DFT results

* free-standing (112) slab of tetragonal (P42/nmc) HfO2 with 8 cation layers, 4 adsorbed H2O per face per 36 Å² surface unit cell, indices based on a 3.6 × 3.6 × 5.2 Å unit cell: r2SCAN on r2SCAN+rVV10 geometries (remark: not checked against measurements; it may have no barrier to the lower form; some molecules are loosely bound and turn easily; sensitive to the arrangement of H; only metastable) magnitude of the vacuum potential step across the slab 0.00 eV
* a free-standing (110) film of 8 cation layers cut from polar orthorhombic (Pca21) ZrO2, polar axis c, with 5 H2O taken up on each face per 37 Å² cell: LDA on r2SCAN+rVV10 geometries (remark: not checked against measurements; some molecules are loosely bound and turn easily; sensitive to the arrangement of H) magnitude of the vacuum potential step across the slab 0.00 eV